Simulation summary

formula	space group	theory	result
Sr2Ni2Zn3	C2/m	DFT (r2SCAN)	reflectivity at 450 nm 47 %; reflectivity at 550 nm 53 %; reflectivity at 633 nm 56 %; reflectivity at 650 nm 56 %
LiPbAcS3	P21/m, #11	r2SCAN+rVV10	electron density-of-states effective mass 1.4 m0; Nc at 300 K 4.3e+19 cm^-3; energy difference between the first and second conduction bands 0.34 eV; hole mass 0.82 m0; hole density-of-states effective mass 1.3 m0; NV (300 K) 3.8e+19 cm^-3
LiCoP2O7	P1	r2SCAN+U	hole effective mass mh* at 21° from the (100) normal 3.6 m0; effective mass of holes at 4° to the b-axis 7.4 m0; hole mass 18° off [10−1] 18 m0
Y2Au5Zn5	Pmmm, #47	DFT (r2SCAN)	distance between nearest zinc atoms 2.61 Å; dNN(Au–Zn) 2.68 Å; dNN(Y–Au) 2.99 Å